formula & symmetry & functional & average electron effective mass [m_0] \\
\hline
Mg2GeSe4 & I-42m, no. 121 & LDA & 0.68 \\
Ti4Pd3PtGe4 & P-43m & BEEF-vdW & 1.06 \\
BeInAlS4 (beryllium indium aluminum sulfide) & I-4, no. 82 & r2SCAN & 0.29 \\
Mg2Cd2SeTe3 & Amm2, no. 38 & r2SCAN & 0.16 \\
Al4PAs2Sb & I-42m, no. 121 & WC & 0.22 \\
Rb2SnBrCl3I2 & Fmm2, no. 42 & PBEsol & 0.33 \\
BaAg2SiSe2Te2 & C2, no. 5 & TASK & 0.47 \\
TlMgAlCl6 (thallium magnesium aluminum chloride) & P312, no. 149 & LDA & 1.02 \\